1. LaF3(0001), ligand transfer F* + Ga(NMe2)3 → NMe2* + GaF(NMe2)2, which hands NMe2 to a top La atom (originally bonded to 9 F), 1.33 nm² cell: r2SCAN+rVV10 new N–La bond length in the product 2.66 Å